DFT results

Crystal  Symmetry  Method  Result
Al$_{2}$CrS$_{4}$  Fd-3m, No. 227  DFT (r2SCAN)  saturation magnetisation μ_0M_s 0.36 T; spin polarization at E$_{F}$ 100 %
Br$_{3}$CrH$_{9}$N$_{3}$  P-1, No. 2  r2SCAN+U+rVV10  saturation magnetisation μ_0M_s 0.18 T
Fe$_{4}$NiW  F-43m, No. 216  DFT (r2SCAN)  saturation magnetisation μ_0M_s 1.26 T; spin polarization at E$_{F}$ -31 %
Br$_{3}$EuK  R-3, No. 148  r2SCAN+rVV10  saturation magnetisation μ_0M_s 0.43 T
CrF$_{6}$LiMg  P-31c, No. 163  r2SCAN+U  saturation magnetisation μ_0M_s 0.38 T
Ba$_{5}$Ga$_{4}$  C2/m, No. 12  DFT (r2SCAN)  saturation magnetisation μ_0M_s 0.024 T; spin polarization at E$_{F}$ -9 %
AgBr$_{6}$Np  C2/m, No. 12  r2SCAN+rVV10  saturation magnetisation μ_0M_s 0.093 T
Cr$_{4}$Nb$_{5}$Ru  P4/mmm, No. 123  DFT (r2SCAN)  saturation magnetisation μ_0M_s 0.17 T; spin polarization at E$_{F}$ -54 %
Na₂SrCoV₂O₈  P2₁/c  r2SCAN+U  saturation magnetisation μ_0M_s 0.20 T
CoFePd$_{2}$  P4/mmm, No. 123  DFT (r2SCAN)  saturation magnetisation μ_0M_s 1.29 T; spin polarization at E$_{F}$ -42 %
Sn$_{4}$Sr$_{2}$Y$_{3}$  P2$_{1}$/c, No. 14  DFT (r2SCAN)  saturation magnetisation μ_0M_s 0.039 T; spin polarization at E$_{F}$ 24 %
CeLa$_{3}$Na$_{4}$Se$_{8}$  R-3m, No. 166  r2SCAN+rVV10  saturation magnetisation μ_0M_s 0.026 T
AgMn$_{3}$Ni$_{12}$  P4/mmm, No. 123  DFT (r2SCAN)  saturation magnetisation μ_0M_s 1.19 T; spin polarization at E$_{F}$ -59 %
CaMg$_{2}$NiSr  P4/mmm, No. 123  DFT (r2SCAN)  saturation magnetisation μ_0M_s 0.048 T; spin polarization at E$_{F}$ 15 %
EuF$_{10}$K$_{5}$Li$_{2}$  Pnma, No. 62  DFT (r2SCAN)  saturation magnetisation μ_0M_s 0.26 T
ClI$_{2}$U  Cmcm, No. 63  r2SCAN+rVV10  saturation magnetisation μ_0M_s 0.25 T
S$_{3}$TcU  Pnma, No. 62  DFT (r2SCAN)  saturation magnetisation μ_0M_s 0.13 T; spin polarization at E$_{F}$ 100 %
GdWO4I  C2/m  DFT (r2SCAN)  saturation magnetisation μ_0M_s 0.60 T
Br$_{6}$NpSe$_{4}$  P-1, No. 2  r2SCAN+rVV10  saturation magnetisation μ_0M_s 0.099 T
Zr4AgC3  P63/mmc  DFT (r2SCAN)  saturation magnetisation μ_0M_s 0.070 T; spin polarization at E$_{F}$ -48 %
Au$_{2}$Ba$_{8}$Ga  Cm, No. 8  DFT (r2SCAN)  saturation magnetisation μ_0M_s 0.008 T; spin polarization at E$_{F}$ 24 %
CdCl$_{6}$Ir  C2, No. 5  r2SCAN+rVV10  saturation magnetisation μ_0M_s 0.060 T; spin polarization at E$_{F}$ -98 %
Ba$_{2}$CaF$_{12}$Ni$_{3}$  R-3m, No. 166  r2SCAN+U  saturation magnetisation μ_0M_s 0.093 T
C$_{12}$H$_{8}$Cl$_{2}$CoN$_{4}$S$_{2}$  P-1, No. 2  r2SCAN+rVV10  saturation magnetisation μ_0M_s 0.032 T